Computed values

Compound  Space group  Theory  Computed energy difference ΔE_g between the smallest direct and fundamental band gaps using the optimally tuned (OT) hybrid [eV]
TlSbO3  P-31m  an optimally tuned hybrid (PBE-based, with a spin-orbit correction)  0.29
γ-sodium molybdate  -  an optimally tuned hybrid (PBE-based, with a spin-orbit correction)  0.03